Relaxed structures from a DFT study of an As vacancy near the interface of pseudomorphic In0.5Ga0.5P on GaAs(001)

They can include metastable forms and reference structures, such as a clean host or a free molecule. Learned potentials proposed many of the starting structures, and made any amorphous part.

A periodic cell (As47Ga76In20P48, charge -1), relaxed in HSE06:
191
Lattice="11.3359 0 0 0 11.3359 0 0 0 33.8213" pbc="T T T"
Ga 2.833 2.835 0.622
Ga 8.502 2.835 0.621
Ga 2.833 8.502 0.622
Ga 8.501 8.503 0.621
Ga -0.001 0.002 0.653
Ga 5.668 0.001 0.652
Ga 0 5.669 0.653
Ga 5.667 5.669 0.652
As 1.405 1.441 2.064
As 7.076 1.437 2.061
As 4.261 4.231 2.061
As 9.93 4.232 2.062
As 1.408 7.104 2.063
As 7.074 7.107 2.061
As 4.262 9.899 2.061
As 9.929 9.9 2.061
Ga 2.835 0.001 3.467
Ga 8.503 0.001 3.471
Ga 0.001 2.84 3.513
Ga 5.67 2.835 3.506
Ga 2.836 5.666 3.473
Ga 8.503 5.671 3.467
Ga 0.001 8.504 3.506
Ga 5.669 8.504 3.51
As 4.25 1.41 4.909
As 9.915 1.411 4.913
As 1.424 4.261 4.922
As 7.091 4.26 4.907
As 4.248 7.079 4.913
As 9.915 7.082 4.909
As 1.423 9.928 4.908
As 7.091 9.928 4.916
Ga 0.006 0.004 6.343
Ga 5.669 0.004 6.348
Ga 2.837 2.824 6.346
Ga 8.503 2.839 6.339
Ga 0.004 5.684 6.349
Ga 5.672 5.667 6.342
Ga 2.833 8.503 6.34
Ga 8.507 8.504 6.345
As 1.429 1.4 7.774
As 7.082 1.428 7.765
As 9.931 4.25 7.755
As 4.249 4.254 7.758
As 1.411 7.112 7.777
As 7.093 7.081 7.763
As 4.249 9.918 7.762
As 9.928 9.923 7.764
Ga 8.513 0.012 9.186
Ga 0.02 2.841 9.186
Ga 5.658 2.84 9.198
Ga 2.822 5.667 9.188
Ga 8.524 5.668 9.193
Ga 0.011 8.543 9.232
Ga 5.665 8.497 9.182
Ga 2.832 11.305 9.228
As 4.228 1.427 10.617
As 9.95 1.423 10.6
As 1.42 4.252 10.618
As 7.096 4.251 10.6
As 4.233 7.089 10.597
As 9.95 7.084 10.617
As 7.087 9.92 10.581
As 1.42 9.926 10.716
Ga 8.534 2.833 12.016
Ga 5.659 5.676 12.001
Ga 8.522 8.519 12.004
Ga 5.657 11.327 12
Ga 0.033 0.114 12.137
Ga 2.812 2.832 12.084
Ga 0.03 5.676 12.079
Ga 2.811 8.405 12.129
As 7.139 1.366 13.384
As 4.284 4.245 13.429
As 7.054 7.125 13.386
As 9.961 9.906 13.429
As 4.206 9.955 13.428
As 9.898 4.282 13.451
As 1.335 1.638 13.646
As 1.514 6.872 13.627
Ga 5.731 2.799 14.753
Ga 8.446 5.706 14.805
Ga 0.044 8.44 14.809
Ga 5.645 8.531 14.803
Ga 8.535 11.315 14.848
Ga 2.79 0.063 14.852
Ga 11.264 3.27 15.278
Ga 2.925 5.26 15.263
As 4.289 1.464 16.195
As 9.902 1.451 16.245
As 7.074 4.228 16.229
As 4.295 7.098 16.233
As 9.914 7.078 16.206
As 1.402 9.899 16.234
As 7.079 9.899 16.229
Ga 2.943 3.267 17.24
Ga 11.239 5.264 17.258
Ga 0.031 0.062 17.619
Ga 5.73 5.726 17.642
Ga 2.8 8.433 17.632
Ga 5.638 11.323 17.626
Ga 8.444 2.78 17.683
Ga 8.536 8.514 17.661
P 1.554 1.527 18.736
P 1.392 6.803 18.742
P 9.819 4.283 18.93
P 4.246 4.385 18.927
P 4.154 9.981 18.918
P 9.903 10.014 18.936
P 7.098 1.292 18.975
P 7.181 7.042 18.972
Ga 2.804 0.09 20.247
In 0.026 8.393 20.224
In 0.026 2.812 20.28
In 5.641 2.827 20.34
Ga 2.8 5.67 20.299
In 5.648 8.518 20.341
Ga 8.518 5.666 20.37
Ga 8.514 11.316 20.375
P 1.536 4.231 21.745
P 4.094 7.094 21.738
P 1.531 9.9 21.65
P 4.097 1.428 21.758
P 9.811 1.433 21.751
P 7.202 4.232 21.762
P 9.816 7.095 21.762
P 7.205 9.899 21.779
In 5.645 5.667 23.147
Ga 2.82 8.53 23.138
In 0.003 11.296 23.118
In 5.655 0.006 23.157
Ga 2.815 2.835 23.181
Ga 8.508 2.832 23.177
In 0.011 5.658 23.162
Ga 8.506 8.492 23.186
P 1.515 1.393 24.581
P 7.195 1.418 24.593
P 4.127 4.249 24.597
P 9.807 4.249 24.599
P 1.532 7.101 24.582
P 7.188 7.074 24.59
P 4.126 9.919 24.588
P 9.808 9.915 24.595
In 5.664 2.835 26.018
In 11.333 2.818 26.013
Ga 2.829 5.677 26.002
Ga 8.496 5.663 26.008
In 5.66 8.5 26.01
In 11.335 8.498 26.019
Ga 2.826 11.334 26.005
Ga 8.499 11.334 26.004
P 4.134 1.405 27.437
P 9.801 1.402 27.442
P 1.524 4.259 27.43
P 7.193 4.259 27.444
P 4.136 7.075 27.441
P 9.801 7.072 27.439
P 1.526 9.927 27.443
P 7.191 9.926 27.435
Ga 2.83 2.836 28.835
Ga 8.498 2.832 28.841
Ga 2.831 8.502 28.841
Ga 8.497 8.501 28.837
In 5.665 5.668 28.886
In 11.332 5.663 28.881
In 5.664 11.335 28.882
In 11.333 11.334 28.887
P 1.54 1.442 30.285
P 7.206 1.439 30.287
P 4.122 4.226 30.286
P 9.791 4.226 30.287
P 1.538 7.106 30.284
P 7.208 7.109 30.287
P 4.123 9.895 30.287
P 9.79 9.893 30.287
Ga 2.832 0.001 31.687
Ga 8.5 -0.001 31.687
In -0.001 2.834 31.729
In 5.665 2.834 31.729
Ga 2.831 5.668 31.686
Ga 8.501 5.668 31.687
In 5.666 8.502 31.73
In 11.334 8.501 31.729
P 4.19 1.332 33.138
P 9.859 1.331 33.137
P 1.475 4.337 33.137
P 7.142 4.337 33.137
P 4.19 6.999 33.136
P 9.859 6.999 33.138
P 1.474 10.005 33.138
P 7.143 10.005 33.137

A periodic cell (As47Ga76In20P48, charge -1), relaxed in HSE06:
191
Lattice="11.3359 0 0 0 11.3359 0 0 0 33.8213" pbc="T T T"
Ga 2.826 2.843 0.621
Ga 8.495 2.842 0.619
Ga 2.827 8.51 0.618
Ga 8.495 8.51 0.62
Ga 5.661 0.008 0.651
Ga 11.328 0.009 0.652
Ga 5.66 5.676 0.652
Ga 11.329 5.676 0.651
As 1.393 1.454 2.06
As 7.063 1.452 2.056
As 4.248 4.247 2.059
As 9.917 4.245 2.057
As 1.394 7.121 2.055
As 7.062 7.12 2.058
As 4.25 9.913 2.057
As 9.917 9.914 2.058
Ga 2.824 0.019 3.462
Ga 8.49 0.02 3.463
Ga 5.658 2.853 3.5
Ga 11.324 2.857 3.506
Ga 2.82 5.69 3.464
Ga 8.491 5.687 3.462
Ga 5.657 8.522 3.503
Ga 11.326 8.522 3.5
As 4.232 1.435 4.901
As 9.896 1.437 4.903
As 1.401 4.293 4.907
As 7.074 4.283 4.9
As 4.229 7.106 4.903
As 9.899 7.104 4.899
As 1.407 9.952 4.901
As 7.074 9.954 4.905
Ga 5.653 0.032 6.338
Ga 11.323 0.032 6.33
Ga 2.821 2.869 6.323
Ga 8.485 2.865 6.333
Ga 5.651 5.696 6.329
Ga 11.314 5.707 6.344
Ga 2.818 8.535 6.333
Ga 8.491 8.531 6.328
As 1.397 1.464 7.739
As 4.234 4.284 7.748
As 7.067 7.118 7.741
As 9.904 9.954 7.746
As 7.062 1.459 7.758
As 9.891 4.289 7.756
As 1.396 7.133 7.76
As 4.228 9.961 7.754
Ga 8.493 0.042 9.175
Ga 2.812 0.061 9.179
Ga 5.646 2.879 9.195
Ga 11.323 2.882 9.176
Ga 2.81 5.699 9.177
Ga 8.463 5.703 9.193
Ga 5.65 8.535 9.165
Ga 11.325 8.565 9.196
As 4.21 1.485 10.617
As 9.905 1.471 10.589
As 1.403 4.283 10.601
As 7.039 4.296 10.632
As 4.231 7.124 10.579
As 9.908 7.119 10.583
As 1.388 10.019 10.614
As 7.062 9.96 10.575
Ga 5.647 0.051 11.996
Ga 8.504 2.884 12.03
Ga 11.322 5.707 12.025
Ga 8.488 8.541 11.988
Ga 2.817 8.562 11.977
Ga 0 0.136 12.081
Ga 2.796 2.888 12.095
Ga 5.575 5.694 12.069
As 7.061 1.458 13.419
As 1.431 7.142 13.381
As 7.072 7.113 13.394
As 4.229 9.974 13.407
As 9.886 9.992 13.39
As 9.946 4.264 13.456
As 1.343 1.588 13.592
As 4.1 4.365 13.561
Ga 11.297 8.531 14.744
Ga 2.765 0.017 14.831
Ga 8.484 0.036 14.85
Ga 5.644 2.92 14.797
Ga 8.508 5.7 14.806
Ga 5.683 8.551 14.788
Ga 2.609 5.785 15.127
Ga 0.016 3.126 15.235
As 4.298 1.396 16.194
As 7.121 4.217 16.23
As 10.06 6.999 16.18
As 4.327 7.165 16.227
As 1.414 9.856 16.228
As 7.139 9.858 16.232
As 9.904 1.421 16.258
Ga 0.602 5.328 16.741
Ga 5.713 5.672 17.573
Ga 8.598 8.398 17.644
Ga 5.71 11.272 17.647
Ga 11.322 11.287 17.592
Ga 8.535 2.819 17.727
Ga 2.858 8.454 17.686
Ga 3.058 2.572 17.887
P 9.977 4.37 18.782
P 1.472 6.815 18.755
P 4.22 4.323 18.932
P 7.18 6.957 18.949
P 1.438 1.285 18.988
P 7.144 1.293 18.968
P 9.898 9.937 18.955
P 4.207 9.977 18.966
In 0.047 8.33 20.235
In 11.274 2.877 20.308
Ga 8.589 5.568 20.294
Ga 2.803 5.654 20.335
In 5.695 8.457 20.342
In 5.687 2.787 20.375
Ga 2.843 11.277 20.41
Ga 8.522 11.284 20.377
P 9.81 7.04 21.749
P 1.526 9.801 21.734
P 4.122 1.399 21.796
P 9.813 1.396 21.767
P 1.545 4.2 21.762
P 7.239 4.209 21.762
P 4.134 7.053 21.758
P 7.222 9.864 21.785
In 0.012 11.273 23.142
Ga 2.826 2.811 23.204
Ga 8.509 2.79 23.191
In 0.011 5.632 23.169
In 5.682 5.629 23.162
Ga 2.845 8.456 23.186
Ga 8.528 8.452 23.182
In 5.679 11.298 23.183
P 1.525 1.37 24.597
P 7.202 1.387 24.615
P 4.143 4.226 24.61
P 9.81 4.218 24.606
P 1.536 7.051 24.611
P 7.207 7.051 24.602
P 4.138 9.884 24.607
P 9.814 9.884 24.604
In 0.002 2.797 26.024
In 5.671 2.809 26.033
Ga 2.84 5.643 26.023
Ga 8.508 5.638 26.018
In 0.008 8.475 26.03
In 5.676 8.471 26.025
Ga 2.836 11.308 26.018
Ga 8.51 11.305 26.018
P 4.136 1.385 27.449
P 1.527 4.235 27.445
P 9.807 7.053 27.449
P 7.197 9.907 27.448
P 9.805 1.384 27.452
P 7.197 4.242 27.451
P 4.141 7.056 27.452
P 1.529 9.909 27.452
Ga 2.833 2.818 28.846
Ga 8.502 2.818 28.848
Ga 2.836 8.488 28.848
Ga 8.503 8.485 28.846
In 0.002 5.649 28.89
In 5.67 5.653 28.895
In 0.002 11.32 28.895
In 5.669 11.319 28.891
P 1.538 1.433 30.293
P 7.205 1.432 30.291
P 4.12 4.218 30.291
P 9.789 4.218 30.292
P 1.538 7.099 30.29
P 7.207 7.101 30.293
P 4.122 9.888 30.293
P 9.789 9.886 30.292
In 5.665 2.83 31.733
In 11.334 2.831 31.734
Ga 2.83 5.665 31.69
Ga 8.499 5.665 31.691
In 5.666 8.499 31.734
In 11.334 8.498 31.733
Ga 2.831 11.334 31.691
Ga 8.498 11.332 31.69
P 4.183 1.336 33.139
P 9.852 1.335 33.138
P 1.468 4.341 33.138
P 7.135 4.341 33.138
P 4.184 7.003 33.137
P 9.852 7.003 33.138
P 1.468 10.009 33.138
P 7.136 10.009 33.138

A periodic cell (As47Ga76In20P48, charge -2, net moment 1 μB), relaxed in HSE06:
191
Lattice="11.3359 0 0 0 11.3359 0 0 0 33.8213" pbc="T T T"
Ga 2.84 2.841 0.621
Ga 8.509 2.842 0.623
Ga 2.84 8.509 0.621
Ga 8.507 8.509 0.622
Ga 0.006 0.01 0.655
Ga 5.673 0.008 0.653
Ga 0.005 5.676 0.652
Ga 5.674 5.677 0.653
As 7.082 1.448 2.055
As 1.416 1.45 2.06
As 4.27 4.24 2.054
As 9.939 4.243 2.059
As 1.413 7.117 2.054
As 7.082 7.117 2.058
As 4.27 9.909 2.057
As 9.937 9.909 2.055
Ga 2.852 0.019 3.469
Ga 8.519 0.02 3.464
Ga 0.021 2.859 3.511
Ga 5.686 2.853 3.503
Ga 2.85 5.687 3.461
Ga 8.518 5.689 3.469
Ga 0.017 8.523 3.503
Ga 5.685 8.522 3.508
As 4.269 1.433 4.902
As 9.934 1.433 4.897
As 1.448 4.289 4.907
As 7.108 4.279 4.9
As 4.261 7.096 4.899
As 9.934 7.104 4.902
As 1.439 9.948 4.9
As 7.11 9.951 4.902
Ga 0.027 0.034 6.336
Ga 5.7 0.034 6.341
Ga 2.87 2.867 6.338
Ga 8.532 2.865 6.333
Ga 0.029 5.709 6.343
Ga 5.689 5.693 6.335
Ga 2.856 8.527 6.333
Ga 8.532 8.538 6.338
As 1.443 1.46 7.74
As 9.957 4.28 7.741
As 7.112 7.115 7.735
As 4.275 9.95 7.736
As 7.125 1.451 7.754
As 4.292 4.276 7.762
As 1.438 7.134 7.764
As 9.948 9.962 7.754
Ga 2.868 0.046 9.17
Ga 8.555 0.057 9.209
Ga 0.04 2.878 9.196
Ga 5.733 2.874 9.209
Ga 2.849 5.688 9.186
Ga 8.543 5.708 9.169
Ga 5.7 8.538 9.164
Ga 0.036 8.575 9.212
As 4.292 1.449 10.581
As 9.973 1.478 10.63
As 1.444 4.282 10.614
As 7.192 4.272 10.612
As 4.282 7.122 10.561
As 9.945 7.132 10.579
As 1.432 10.036 10.618
As 7.117 9.955 10.577
Ga 5.718 0.044 12.015
Ga 2.846 2.808 12.047
Ga 5.728 5.7 11.962
Ga 11.3 5.681 12.042
Ga 2.86 8.567 11.966
Ga 8.543 8.557 12.018
Ga 0.09 0.17 12.15
Ga 8.659 2.932 12.145
As 4.312 4.288 13.337
As 1.445 7.144 13.334
As 7.154 1.441 13.428
As 7.114 7.109 13.395
As 4.274 9.955 13.396
As 9.942 9.996 13.43
As 1.402 1.662 13.645
As 10.153 4.234 13.634
Ga 2.721 5.561 14.726
Ga 2.816 0.04 14.79
Ga 5.678 2.855 14.783
Ga 8.537 5.648 14.784
Ga 0.019 8.514 14.782
Ga 5.646 8.483 14.801
Ga 8.589 0.091 14.94
Ga 1.154 3.955 15.802
As 10.102 1.614 16.127
As 4.19 7.034 16.15
As 4.268 1.419 16.209
As 7.093 4.222 16.224
As 9.911 7.109 16.204
As 1.396 9.919 16.224
As 7.075 9.898 16.204
Ga 2.643 2.727 17.549
Ga 11.235 5.484 17.513
Ga 11.224 0.014 17.567
Ga 8.516 2.723 17.599
Ga 5.605 5.62 17.567
Ga 2.788 8.44 17.595
Ga 5.643 11.293 17.621
Ga 8.46 8.473 17.651
P 1.407 6.888 18.85
P 7.1 1.294 18.949
P 4.083 4.262 18.851
P 7.083 6.954 18.928
P 4.15 9.943 18.927
P 9.825 9.959 18.945
P 1.409 1.241 18.969
P 9.78 4.273 18.962
In 5.582 2.799 20.284
In 11.296 2.792 20.326
Ga 2.785 5.614 20.313
In 11.302 8.413 20.282
In 5.628 8.46 20.332
Ga 8.437 5.621 20.368
Ga 2.788 11.266 20.369
Ga 8.463 11.294 20.366
P 4.081 1.387 21.769
P 9.756 1.393 21.782
P 1.505 4.197 21.768
P 7.132 4.183 21.766
P 4.076 7.046 21.755
P 9.751 7.056 21.768
P 1.491 9.82 21.765
P 7.169 9.861 21.782
Ga 2.795 2.796 23.187
Ga 8.452 2.796 23.184
In 5.619 5.631 23.165
In 11.3 5.629 23.16
Ga 2.795 8.447 23.189
Ga 8.471 8.464 23.193
In 5.631 11.306 23.166
In 11.303 11.285 23.154
P 1.493 1.373 24.605
P 7.161 1.381 24.617
P 4.099 4.216 24.616
P 9.765 4.217 24.604
P 1.493 7.04 24.618
P 7.16 7.046 24.607
P 4.102 9.881 24.605
P 9.775 9.885 24.615
In 5.641 2.81 26.031
In 11.306 2.804 26.018
Ga 2.804 5.635 26.025
Ga 8.473 5.64 26.016
In 5.642 8.477 26.025
In 11.312 8.475 26.03
Ga 2.807 11.305 26.015
Ga 8.476 11.308 26.02
P 4.113 1.381 27.451
P 9.783 1.384 27.453
P 1.499 4.23 27.453
P 7.173 4.237 27.454
P 9.781 7.05 27.451
P 4.114 7.051 27.452
P 1.506 9.905 27.454
P 7.172 9.904 27.453
Ga 2.816 2.815 28.847
Ga 8.486 2.818 28.848
Ga 2.819 8.485 28.848
Ga 8.486 8.485 28.847
In 5.653 5.655 28.893
In 11.319 5.652 28.892
In 5.653 11.322 28.893
In 11.321 11.322 28.893
P 1.528 1.427 30.295
P 7.197 1.429 30.294
P 4.111 4.214 30.292
P 9.78 4.214 30.294
P 1.528 7.096 30.293
P 7.197 7.097 30.294
P 4.112 9.882 30.293
P 9.78 9.883 30.293
In 5.665 2.833 31.735
In 11.333 2.833 31.735
Ga 2.829 5.664 31.691
Ga 8.497 5.664 31.692
In 5.665 8.501 31.735
In 11.333 8.501 31.735
Ga 2.83 11.332 31.692
Ga 8.498 11.333 31.692
P 4.19 1.331 33.137
P 9.859 1.332 33.138
P 1.474 4.337 33.138
P 7.143 4.337 33.139
P 4.19 6.999 33.137
P 9.858 6.999 33.137
P 1.474 10.006 33.139
P 7.142 10.005 33.138

A periodic cell (As47Ga76In20P48, charge -2, net moment 1 μB), relaxed in HSE06:
191
Lattice="11.3359 0 0 0 11.3359 0 0 0 33.8213" pbc="T T T"
Ga 2.843 2.828 0.618
Ga 8.512 2.827 0.62
Ga 5.678 5.662 0.649
Ga 2.844 8.495 0.62
Ga 8.511 8.495 0.618
Ga 0.009 11.33 0.65
Ga 0.01 5.662 0.651
Ga 5.677 11.33 0.65
As 1.422 1.427 2.056
As 7.09 1.427 2.057
As 4.278 4.22 2.054
As 9.946 4.219 2.058
As 1.423 7.094 2.058
As 7.09 7.095 2.056
As 4.277 9.888 2.057
As 9.945 9.888 2.055
Ga 0.023 2.825 3.504
Ga 5.689 2.827 3.501
Ga 2.858 5.658 3.462
Ga 8.523 5.66 3.462
Ga 0.021 8.493 3.501
Ga 5.69 8.494 3.502
Ga 2.854 11.328 3.463
Ga 8.523 11.327 3.463
As 4.273 1.398 4.899
As 9.942 1.394 4.901
As 1.456 4.242 4.901
As 7.117 4.246 4.9
As 4.276 7.064 4.901
As 9.942 7.065 4.9
As 1.448 9.914 4.899
As 7.118 9.913 4.902
Ga 2.872 2.82 6.339
Ga 8.535 2.824 6.329
Ga 0.038 5.656 6.328
Ga 5.702 5.657 6.337
Ga 2.865 8.49 6.329
Ga 8.536 8.491 6.333
Ga 0.032 11.323 6.337
Ga 5.7 11.327 6.332
As 7.122 1.405 7.744
As 9.967 4.232 7.738
As 1.455 7.07 7.744
As 4.287 9.905 7.741
As 1.455 1.398 7.751
As 4.297 4.235 7.754
As 7.128 7.068 7.75
As 9.959 9.899 7.754
Ga 0.045 2.82 9.184
Ga 5.727 2.826 9.194
Ga 2.873 5.652 9.184
Ga 8.565 5.652 9.179
Ga 0.046 8.482 9.191
Ga 5.706 8.49 9.172
Ga 2.874 11.313 9.19
Ga 8.543 11.327 9.181
As 4.289 1.413 10.585
As 9.968 1.401 10.594
As 1.454 4.237 10.595
As 7.182 4.225 10.599
As 4.299 7.072 10.584
As 9.982 7.055 10.611
As 1.466 9.885 10.608
As 7.128 9.901 10.583
Ga 2.877 2.83 12.039
Ga 5.745 5.655 11.986
Ga 8.556 8.486 12.017
Ga 0.05 11.324 12.03
Ga 5.71 11.33 12.005
Ga 8.608 2.827 12.082
Ga 0.058 5.637 12.078
Ga 2.874 8.45 12.058
As 1.451 1.409 13.439
As 7.138 1.393 13.419
As 4.335 4.264 13.382
As 7.151 7.061 13.421
As 4.284 9.927 13.412
As 9.966 9.897 13.435
As 10.056 4.198 13.549
As 1.516 6.99 13.506
Ga 5.653 2.772 14.82
Ga 0.06 8.455 14.837
Ga 5.737 8.534 14.798
Ga 2.896 0.033 14.871
Ga 8.546 5.625 14.876
Ga 8.539 11.323 14.868
Ga 2.974 5.562 15.005
Ga 0.208 2.818 15.103
As 7.047 4.232 16.238
As 4.339 7.187 16.226
As 1.403 9.928 16.238
As 9.925 1.409 16.278
As 4.063 1.645 16.279
As 9.997 7.036 16.271
As 7.068 9.944 16.254
Ga 2.058 3.905 16.63
Ga 5.545 0.114 17.583
Ga 2.837 8.527 17.64
Ga 11.332 0.004 17.718
Ga 8.475 2.832 17.664
Ga 0.087 5.529 17.689
Ga 5.624 5.682 17.66
Ga 8.497 8.479 17.671
P 3.982 4.359 18.74
P 1.497 1.401 18.83
P 7.068 1.364 18.948
P 9.837 4.305 18.995
P 1.464 7.037 18.958
P 7.125 7.003 18.964
P 4.163 10.04 18.951
P 9.813 9.988 18.97
In 5.474 2.898 20.2
Ga 2.717 0.052 20.312
In 0.022 2.755 20.309
Ga 2.85 5.681 20.331
In 5.636 8.525 20.333
Ga 8.443 0.016 20.37
Ga 8.46 5.653 20.393
In 11.295 8.506 20.363
P 4.067 1.446 21.746
P 7.102 4.208 21.729
P 9.751 1.439 21.781
P 1.518 4.243 21.75
P 4.102 7.118 21.783
P 9.761 7.089 21.797
P 1.51 9.91 21.788
P 7.172 9.911 21.792
In 5.615 0.029 23.145
In 11.295 0.004 23.166
Ga 2.798 2.848 23.176
Ga 8.43 2.835 23.164
In 11.32 5.65 23.162
In 5.636 5.671 23.163
Ga 2.8 8.508 23.198
Ga 8.472 8.505 23.203
P 1.499 1.422 24.608
P 7.157 1.414 24.613
P 9.759 4.247 24.594
P 4.108 4.256 24.615
P 1.503 7.077 24.618
P 7.168 7.08 24.617
P 4.11 9.933 24.611
P 9.779 9.921 24.623
Ga 2.805 0.008 26.015
Ga 8.471 0.002 26.017
In 5.639 2.84 26.027
In 11.299 2.837 26.014
Ga 2.81 5.666 26.022
Ga 8.48 5.666 26.015
In 5.64 8.51 26.022
In 11.315 8.5 26.029
P 4.117 1.407 27.456
P 9.785 1.405 27.452
P 1.503 4.254 27.451
P 7.179 4.258 27.455
P 4.121 7.076 27.454
P 9.788 7.07 27.455
P 1.512 9.927 27.454
P 7.177 9.925 27.456
Ga 2.815 2.833 28.845
Ga 8.488 2.833 28.846
Ga 2.821 8.502 28.846
Ga 8.488 8.499 28.845
In 5.652 0.002 28.89
In 11.321 0.001 28.888
In 5.655 5.67 28.889
In 11.323 5.667 28.891
P 1.533 1.434 30.296
P 7.203 1.435 30.295
P 4.117 4.223 30.292
P 9.786 4.222 30.295
P 1.536 7.103 30.295
P 7.204 7.103 30.296
P 4.118 9.891 30.295
P 9.786 9.89 30.293
In 5.665 2.833 31.73
In 11.333 2.832 31.732
Ga 2.833 5.665 31.689
Ga 8.501 5.664 31.69
In 5.666 8.5 31.731
In 11.334 8.5 31.731
Ga 2.832 11.332 31.69
Ga 8.5 11.332 31.689
P 4.197 1.324 33.138
P 9.864 1.323 33.139
P 1.481 4.329 33.139
P 7.149 4.329 33.139
P 4.197 6.992 33.138
P 9.866 6.991 33.139
P 1.481 9.996 33.139
P 7.149 9.997 33.139

A periodic cell (As47Ga76In20P48, charge -3), relaxed in HSE06:
191
Lattice="11.3359 0 0 0 11.3359 0 0 0 33.8213" pbc="T T T"
Ga 11.326 0.01 0.65
Ga 2.824 2.845 0.619
Ga 8.491 2.845 0.618
Ga 5.658 5.678 0.65
Ga 2.824 8.513 0.618
Ga 8.492 8.512 0.618
Ga 5.658 0.011 0.65
Ga 11.326 5.679 0.65
As 1.391 1.453 2.054
As 7.059 1.454 2.054
As 4.247 4.247 2.054
As 9.913 4.247 2.053
As 1.391 7.123 2.053
As 7.059 7.121 2.054
As 4.246 9.915 2.054
As 9.915 9.915 2.054
Ga 2.817 0.019 3.461
Ga 8.486 0.019 3.459
Ga 5.652 2.852 3.5
Ga 11.318 2.852 3.498
Ga 2.818 5.689 3.458
Ga 8.485 5.686 3.461
Ga 5.651 8.52 3.499
Ga 11.32 8.521 3.5
As 4.224 1.434 4.894
As 9.891 1.434 4.894
As 1.397 4.286 4.887
As 7.068 4.282 4.895
As 4.224 7.102 4.894
As 9.893 7.102 4.893
As 1.4 9.951 4.895
As 7.068 9.951 4.891
Ga 5.646 0.026 6.329
Ga 11.313 0.027 6.331
Ga 2.806 2.865 6.32
Ga 8.479 2.86 6.33
Ga 5.644 5.694 6.331
Ga 11.313 5.695 6.329
Ga 2.811 8.528 6.33
Ga 8.479 8.529 6.324
As 7.053 1.449 7.738
As 1.386 1.459 7.732
As 4.215 4.283 7.732
As 9.894 4.282 7.737
As 1.388 7.117 7.738
As 7.058 7.119 7.734
As 9.891 9.948 7.735
As 4.224 9.952 7.738
Ga 2.805 0.047 9.172
Ga 8.475 0.034 9.178
Ga 5.625 2.868 9.171
Ga 11.308 2.872 9.184
Ga 2.801 5.699 9.185
Ga 8.475 5.703 9.176
Ga 5.638 8.533 9.175
Ga 11.307 8.537 9.178
As 4.212 1.463 10.592
As 9.884 1.458 10.582
As 1.389 4.28 10.594
As 7.035 4.289 10.562
As 4.216 7.128 10.581
As 9.897 7.117 10.581
As 1.38 9.977 10.568
As 7.053 9.953 10.579
Ga 5.634 0.039 12.02
Ga 11.314 0.058 12.036
Ga 8.448 2.88 12.007
Ga 5.624 5.696 12.024
Ga 11.31 5.701 12.044
Ga 8.476 8.537 12.021
Ga 2.79 8.561 12.007
Ga 2.798 2.872 12.066
As 7.046 1.452 13.427
As 9.833 4.299 13.399
As 7.058 7.111 13.41
As 1.389 7.163 13.403
As 4.205 9.978 13.426
As 9.885 9.97 13.415
As 1.352 1.483 13.476
As 4.189 4.332 13.457
Ga 5.618 2.882 14.849
Ga 5.66 8.55 14.818
Ga 2.783 0.046 14.899
Ga 8.469 0.026 14.875
Ga 11.244 2.968 14.918
Ga 2.744 5.774 14.941
Ga 8.521 5.771 14.907
Ga 11.226 8.483 14.867
As 7.092 4.234 16.242
As 4.292 7.162 16.245
As 9.888 1.433 16.256
As 4.21 1.49 16.298
Ga 1.421 4.265 16.291
As 10.105 6.925 16.345
As 1.399 9.873 16.251
As 7.085 9.894 16.253
Ga 5.657 0.003 17.641
Ga 5.674 5.665 17.63
Ga 8.593 8.406 17.586
Ga 0.005 11.334 17.639
Ga 2.821 8.459 17.743
Ga 2.751 2.915 17.799
Ga 8.523 2.855 17.75
P 9.957 4.388 18.809
P 1.469 6.831 18.788
P 1.466 1.294 19.035
P 7.143 1.3 18.975
P 4.262 4.333 19.034
P 7.175 6.98 18.951
P 9.893 9.947 18.951
P 4.208 9.998 18.977
In 0.093 8.359 20.227
In 11.272 2.878 20.298
Ga 8.573 5.564 20.299
Ga 2.842 5.733 20.342
In 5.696 8.475 20.338
In 5.71 2.81 20.393
Ga 2.828 11.29 20.418
Ga 8.534 11.294 20.369
P 9.817 7.066 21.744
P 4.132 1.411 21.811
P 9.812 1.409 21.795
P 1.558 4.227 21.758
P 7.252 4.217 21.817
P 4.163 7.094 21.818
P 1.533 9.822 21.787
P 7.229 9.878 21.797
In 0.016 5.648 23.144
Ga 2.826 2.833 23.188
Ga 8.525 2.804 23.211
In 5.695 5.644 23.179
Ga 2.852 8.479 23.212
Ga 8.54 8.462 23.174
In 0.017 11.296 23.151
In 5.684 11.314 23.179
P 1.535 1.392 24.616
P 7.208 1.395 24.639
P 4.143 4.24 24.628
P 9.829 4.241 24.629
P 1.537 7.057 24.63
P 7.224 7.066 24.628
P 4.149 9.909 24.639
P 9.817 9.898 24.623
In 0.014 2.815 26.028
In 5.673 2.821 26.031
Ga 2.841 5.652 26.026
Ga 8.521 5.652 26.024
In 0.012 8.485 26.028
In 5.686 8.484 26.028
Ga 2.842 11.329 26.023
Ga 8.513 11.313 26.023
P 4.141 1.403 27.47
P 9.811 1.398 27.464
P 1.534 4.246 27.468
P 7.202 4.251 27.463
P 4.145 7.068 27.464
P 9.815 7.068 27.469
P 1.534 9.92 27.463
P 7.203 9.916 27.469
Ga 8.505 2.826 28.848
Ga 2.839 8.498 28.848
Ga 2.837 2.829 28.855
In 0.006 5.658 28.895
In 5.673 5.661 28.892
Ga 8.507 8.494 28.853
In 0.004 11.329 28.893
In 5.672 11.328 28.893
P 1.54 1.439 30.303
P 7.208 1.439 30.301
P 4.124 4.229 30.303
P 9.79 4.226 30.302
P 1.542 7.108 30.3
P 7.208 7.107 30.302
P 4.123 9.896 30.302
P 9.792 9.896 30.303
Ga 2.83 0.003 31.692
Ga 8.498 0.003 31.692
In 5.666 2.835 31.733
In 11.333 2.836 31.734
Ga 2.832 5.672 31.692
Ga 8.499 5.669 31.692
In 5.666 8.504 31.733
In 11.335 8.503 31.732
P 4.183 1.34 33.141
P 9.851 1.339 33.141
P 1.467 4.345 33.14
P 7.135 4.345 33.14
P 4.184 7.008 33.142
P 9.852 7.007 33.14
P 1.467 10.013 33.14
P 7.135 10.013 33.141
